Calculated properties

Compound	System	Method	Remark	Result
reaction Ti(CH3)2Cp2* → Ti(CH2)(CH3)Cp2* + H* on Si-terminated C54-TiSi2(111) precovered with 8.8 Cl per nm²	1.82 nm² cell	harmonic transition-state theory on r²SCAN+rVV10//rev-vdW-DF2	the same calculation in rev-vdW-DF2 missed its lab check on clean surfaces' barriers; the barrier may be far too high, as the path may not begin at the reactant's lowest pose; the surface itself rearranges; counts from the reactant's rearranged layer; the top may be too high, as its layer is in a higher form than the reactant's; may include a further rebuilding of the surface; only an estimate, as no saddle converged; may be too fast, as any rise to the separated fragments isn't counted	log10 of the reaction probability per collision from the gas (300 °C, if the layer doesn't block it) -25.1
the reaction Rh(C2H4)2(acac)* → Rh(C2H4)(acac)* + C2H4* on Rh(111) precovered with 11.4 Al per nm²	1.57 nm² cell, acac: acetylacetonate	harmonic transition-state theory on rev-vdW-DF2	this method missed its lab check on clean surfaces' barriers; the layer has a lower arrangement that the search missed; the barrier may be far too high, as the path may not begin at the reactant's lowest pose; the surface itself rearranges; the search may have missed a lower arrangement of the layer; may be too fast, as any rise to the separated fragments isn't counted	log10 of the reaction probability per collision from the gas (300 °C) 0.0
reaction Ir(CH2CHCHCH2)(Cp)* → Ir(CH2CHCHCH2)* + (Cp)* on Ir(211) precovered with 7.7 O per nm²	1.82 nm² cell	harmonic transition-state theory on RPBE//rev-vdW-DF2	the barrier may be too high, as the path starts above the reactants' lowest state; DFT didn't follow the whole path; may be too fast, as any rise to the separated fragments isn't counted	log10 of the reaction probability per collision from the gas (300 °C, if the layer doesn't block it) -36.0
the reaction Ta(CH3)3Cl2* → Ta(CH3)3Cl* + Cl* on Si-terminated TaSi2(10-12) precovered with 6.5 I per nm²	1.53 nm² cell	harmonic transition-state theory on optB88-vdW//rev-vdW-DF2	the same calculation in rev-vdW-DF2 missed its lab check on clean surfaces' barriers; the saddle has no imaginary mode on a rigid slab; the surface itself rearranges; the layer rearranges into a higher form than its reference, and a lower one may exist; the search may have missed a lower arrangement of the layer; the saddle is mainly another motion than the bond's breaking; may be too fast, as any rise to the separated fragments isn't counted	log10 of the reaction probability per collision from the gas (300 °C, if the layer doesn't block it) -17.9
the reaction Ru(tmm)(CO)3* → Ru(CO)3* + tmm* on Ru(10-15) precovered with 11.8 H per nm²	1.69 nm² cell, tmm: trimethylenemethane	harmonic transition-state theory on RPBE//rev-vdW-DF2	may be too fast, as any rise to the separated fragments isn't counted	log10 of the reaction probability per collision from the gas (300 °C, if the layer doesn't block it) -9.7
Si2Cl6* dissociation to 2 SiCl3* on the Si-terminated (112) surface of tetragonal MoSi2 with 9.7 O adatoms per nm²	1.24 nm² cell	harmonic transition-state theory on optB88-vdW//rev-vdW-DF2	the same calculation in rev-vdW-DF2 missed its lab check on clean surfaces' barriers; the surface itself rearranges; counts from the reactant's rearranged layer; the top may be too high, as its layer is in a higher form than the reactant's; the search may have missed a lower arrangement of the layer; may include a further rebuilding of the surface; a lower path may have been missed; only an estimate, as no saddle converged; may be too fast, as any rise to the separated fragments isn't counted	log10 of the reaction probability per collision from the gas (300 °C, if the layer doesn't block it) -13.9
the reaction MoO2Br2* → MoO2Br* + Br* on Si-terminated Mo3Si(110) precovered with 7.4 CH3 per nm²	1.35 nm² cell	harmonic transition-state theory on r²SCAN+rVV10//rev-vdW-DF2	the same calculation in rev-vdW-DF2 missed its lab check on clean surfaces' barriers; the layer has a lower arrangement that the search missed; the surface itself rearranges; the layer rearranges into a higher form than its reference, and a lower one may exist; may be too fast, as any rise to the separated fragments isn't counted	log10 of the reaction probability per collision from the gas (300 °C, if the layer doesn't block it) -7.2
reaction N2* → 2 N* on Si-terminated NbSi2(10-12) precovered with 5.9 N per nm²	1.53 nm² cell	harmonic transition-state theory on r²SCAN+rVV10//rev-vdW-DF2	the same calculation in rev-vdW-DF2 missed its lab check on clean surfaces' barriers; the surface itself rearranges; counts from the reactant's rearranged layer	log10 of the reaction probability per collision from the gas (300 °C, if the layer doesn't block it) -8.3
reaction NiCp(NO)* → Ni(NO)* + (Cp)* on Si-terminated NiSi2(111) precovered with 7.8 Cl per nm²	1.15 nm² cell	harmonic transition-state theory on RPBE//rev-vdW-DF2	the surface itself rearranges; the layer rearranges into a higher form than its reference, and a lower one may exist; any barrier to entering the layer is left out; only an estimate, as no saddle converged; may be too fast, as any rise to the separated fragments isn't counted	log10 of the reaction probability per collision from the gas (300 °C, if the layer doesn't block it) -33.8
SiH2Cl2* → SiH2Cl* + Cl* step on Ni/Si-terminated NiSi(111) carrying 1.9 preadsorbed N,N'-dimethylacetamidinate (Me-amd) ligands per nm²	1.54 nm² cell, Me-amd: N,N'-dimethylacetamidinate	harmonic transition-state theory on RPBE//rev-vdW-DF2	the search may have missed a lower arrangement of the layer; getting through the layer probably has a higher barrier; an earlier saddle may be higher	log10 of the reaction probability per collision from the gas (300 °C, if the layer doesn't block it) -9.5
the reaction Al(CH3)2Cl* → Al(CH3)Cl* + CH3* on Al/Ni-terminated NiAl(110) precovered with 8.5 CO per nm²	0.94 nm² cell	harmonic transition-state theory on RPBE//rev-vdW-DF2	the barrier may be too high, as the path starts above the reactants' lowest state; any barrier to entering the layer is left out; may be too fast, as any rise to the separated fragments isn't counted	log10 of the reaction probability per collision from the gas (300 °C, if the layer doesn't block it) -23.7
reaction NiCp(NO)* → Ni(cyclo[CCHCHCHCH])(NO)* + H* on Ni-terminated δ-Ni2Si(100) (axes b < a < c) precovered with 7.6 H per nm²	1.05 nm² cell	harmonic transition-state theory on r²SCAN+rVV10//rev-vdW-DF2	the same calculation in rev-vdW-DF2 missed its lab check on clean surfaces' barriers; the barrier may be too high, as the path starts above the reactants' lowest state; the layer rearranges into a higher form than its reference, and a lower one may exist; may be too fast, as any rise to the separated fragments isn't counted	log10 of the reaction probability per collision from the gas (300 °C, if the layer doesn't block it) 0.0